| formula | space group | case | method | volume [Å³/atom] |
|---|---|---|---|---|
| AgCuGeS₂Te | No. 8 | (010) in-plane biaxial strain of +1.5% | r2SCAN | 23.4 |
| Mo₂VNb₅ | No. 5 | - | r2SCAN | 16.8 |
| ZnBe₂MgS₄ | No. 111 | (001) in-plane biaxial strain of -1% | PBEsol | 17.1 |
| La₃AsPSe | No. 15 | - | SevenNet-0 (machine-learned potential) | 28.6 |
| Al₃Cu₂ | No. 164 | ε_[112̄0] = -1%, uniaxial | PBEsol | 14.4 |
| Hg₂MgSSe₂ | No. 156 | - | r2SCAN | 21.9 |
| HgPb₂S₂Se | No. 1 | - | LDA | 24.8 |
| AlLuIn₂Se₄S₂ | No. 1 | - | r2SCAN | 23.6 |
| Cd₃ZnCa₄Si₄ | No. 44 | - | PET-MAD-S 1.6 (machine-learned potential) | 23.1 |
| Sn₃Ge₂C | No. 119 | ε_[001] = +1%, uniaxial | LDA | 23.6 |
| AgAl₃Ti₄ | No. 139 | - | HSE06 | 16.2 |
| InAl₃P₃As | No. 25 | - | PET-OMat-S+D3(BJ) (machine-learned potential) | 22.1 |
| ZnAuLaP₂ | No. 156 | - | LDA | 19.7 |
| IrRuTiMg | No. 216 | (111) in-plane biaxial strain of +2% | OFR2 | 14.7 |
| Cs₂SeS₂ | No. 36 | - | r2SCAN | 35.8 |
| Hg₆S₃SeTe₂ | No. 12 | - | PBEsol | 23.0 |